DFT results

the gas-phase dissociative electron attachment e⁻ + TeMeCl → TeCl + CH3⁻
functional: ωB97M-V//ωB97X-D3(BJ)
remark: not checked against measurements
thermochemical threshold energy at 0 K: 2.16 eV

gas-phase dissociative electron attachment e⁻ + PCl2(OEt) → PCl(OEt)⁻ + Cl
functional: ωB97M-V//ωB97X-D3(BJ)
remark: not checked against measurements
thermochemical threshold energy at 0 K: 2.52 eV

appearance of Br⁺ from gaseous SiClBr under electron impact (co-products: SiCl + 2 e⁻)
functional: PBE0-D3(BJ)//ωB97X-D3(BJ)
remark: not checked against measurements
thermochemical threshold energy at 0 K: 15.49 eV

gas-phase dipolar dissociation e⁻ + InS → In⁺ + S⁻ + e⁻
functional: CCSD(T)//ωB97X-D3(BJ)
remark: not checked against measurements
thermochemical threshold energy at 0 K: 6.71 eV